Computed values

When gaseous Fe(C2H4)(CO)4 (name: tetracarbonyl(ethylene)iron) is calculated with binary-encounter-Bethe (BEB) theory on G0W0 levels//ωB97X-D3(BJ) (remark: not checked against measurements), the rate coefficient for ionization by electron impact (Maxwell–Boltzmann distribution, k_BT_e = 2 eV) is 5.7e-16 m³/s, the rate coefficient for ionization by electron impact (Maxwell–Boltzmann distribution, k_BT_e = 3 eV) is 3.9e-15 m³/s, the rate coefficient for ionization by electron impact (Maxwell–Boltzmann distribution, k_BT_e = 5 eV) is 2.4e-14 m³/s and the rate coefficient for ionization by electron impact (Maxwell–Boltzmann distribution, k_BT_e = 10 eV) is 1.3e-13 m³/s.
When gaseous Hf(NMe2)(OH) (name: (dimethylamido)(hydroxo)hafnium) is calculated with binary-encounter-Bethe (BEB) theory on G0W0 levels//ωB97X-D3(BJ) (remark: not checked against measurements), the rate coefficient for ionization by electron impact (Maxwell–Boltzmann distribution, k_BT_e = 2 eV) is 2.5e-15 m³/s, the rate coefficient for ionization by electron impact (Maxwell–Boltzmann distribution, k_BT_e = 3 eV) is 1.1e-14 m³/s, the rate coefficient for ionization by electron impact (Maxwell–Boltzmann distribution, k_BT_e = 5 eV) is 4.1e-14 m³/s and the rate coefficient for ionization by electron impact (Maxwell–Boltzmann distribution, k_BT_e = 10 eV) is 1.5e-13 m³/s.
When gaseous IrMe(CO)2 (name: dicarbonyl(methyl)iridium) is calculated with binary-encounter-Bethe (BEB) theory on G0W0 levels//ωB97X-D3(BJ) (remark: not checked against measurements), the rate coefficient for ionization by electron impact (Maxwell–Boltzmann distribution, k_BT_e = 2 eV) is 6.4e-16 m³/s, the rate coefficient for ionization by electron impact (Maxwell–Boltzmann distribution, k_BT_e = 3 eV) is 4.3e-15 m³/s, the rate coefficient for ionization by electron impact (Maxwell–Boltzmann distribution, k_BT_e = 5 eV) is 2.4e-14 m³/s and the rate coefficient for ionization by electron impact (Maxwell–Boltzmann distribution, k_BT_e = 10 eV) is 1.2e-13 m³/s.
We ran binary-encounter-Bethe (BEB) theory on G0W0 levels//ωB97X-D3(BJ) on gaseous MoO2H2 (name: dihydridodioxomolybdenum) (remark: not checked against measurements) and found that its rate coefficient for ionization by electron impact (Maxwell–Boltzmann distribution, k_BT_e = 2 eV) is 9.1e-17 m³/s, its rate coefficient for ionization by electron impact (Maxwell–Boltzmann distribution, k_BT_e = 3 eV) is 1e-15 m³/s, its rate coefficient for ionization by electron impact (Maxwell–Boltzmann distribution, k_BT_e = 5 eV) is 8.4e-15 m³/s and its rate coefficient for ionization by electron impact (Maxwell–Boltzmann distribution, k_BT_e = 10 eV) is 5e-14 m³/s.
We ran binary-encounter-Bethe (BEB) theory on G0W0 levels//ωB97X-D3(BJ) on gaseous Mo(NtBu)Cl (name: (tert-butylimido)chloromolybdenum) (remark: not checked against measurements) and found that its rate coefficient for ionization by electron impact (Maxwell–Boltzmann distribution, k_BT_e = 2 eV) is 7.9e-16 m³/s, its rate coefficient for ionization by electron impact (Maxwell–Boltzmann distribution, k_BT_e = 3 eV) is 5.8e-15 m³/s, its rate coefficient for ionization by electron impact (Maxwell–Boltzmann distribution, k_BT_e = 5 eV) is 3.5e-14 m³/s and its rate coefficient for ionization by electron impact (Maxwell–Boltzmann distribution, k_BT_e = 10 eV) is 1.7e-13 m³/s.
When gaseous TaOCl3 (name: trichlorooxotantalum) is calculated with binary-encounter-Bethe (BEB) theory on Hartree-Fock orbitals with an ωB97M-V threshold (remark: not checked against measurements), the rate coefficient for ionization by electron impact (Maxwell–Boltzmann distribution, k_BT_e = 2 eV) is 1.3e-16 m³/s and the rate coefficient for ionization by electron impact (Maxwell–Boltzmann distribution, k_BT_e = 3 eV) is 1.5e-15 m³/s.
We ran binary-encounter-Bethe (BEB) theory on G0W0 levels//ωB97X-D3(BJ) on gaseous AuMe(PH3) (name: methyl(phosphine)gold) (remark: not checked against measurements) and found that its rate coefficient for ionization by electron impact (Maxwell–Boltzmann distribution, k_BT_e = 2 eV) is 6.5e-16 m³/s, its rate coefficient for ionization by electron impact (Maxwell–Boltzmann distribution, k_BT_e = 3 eV) is 4.6e-15 m³/s, its rate coefficient for ionization by electron impact (Maxwell–Boltzmann distribution, k_BT_e = 5 eV) is 2.6e-14 m³/s and its rate coefficient for ionization by electron impact (Maxwell–Boltzmann distribution, k_BT_e = 10 eV) is 1.2e-13 m³/s.
When gaseous TeH(NEtMe) (name: (ethylmethylamido)hydridotellurium) is calculated with binary-encounter-Bethe (BEB) theory on G0W0 levels//ωB97X-D3(BJ) (remark: not checked against measurements), the rate coefficient for ionization by electron impact (Maxwell–Boltzmann distribution, k_BT_e = 2 eV) is 9.5e-16 m³/s, the rate coefficient for ionization by electron impact (Maxwell–Boltzmann distribution, k_BT_e = 3 eV) is 5.9e-15 m³/s, the rate coefficient for ionization by electron impact (Maxwell–Boltzmann distribution, k_BT_e = 5 eV) is 3.1e-14 m³/s and the rate coefficient for ionization by electron impact (Maxwell–Boltzmann distribution, k_BT_e = 10 eV) is 1.4e-13 m³/s.